formula & system & theory & remark & apparent activation energy relative to the separated reactants [eV] & ΔE‡ shift of the TS level by the inhibitor (inhibited − uninhibited, best site on each) [eV] \\
\hline
amorphous HfO2 with 6.7 OH per nm² & reaction O-H* + Hf(OiPr)4 → O-Hf(OiPr)3* + iPrOH (Hf(OiPr)4 = tetraisopropoxohafnium) at a full inhibitor layer of bis(dimethylamino)dimethylsilane (bound by SiMe2(NMe2)2 + H* → SiC4H12N* + C2H7N; 1.7 per nm²), 1.19 nm² cell & rev-vdW-DF2//r2SCAN+rVV10 & not checked against measurements; a surface atom is drawn up, over an unknown barrier; one patch of a glass that a learned potential made; the top may be a constrained point on the way into the layer & 0.46 & 2.59 \\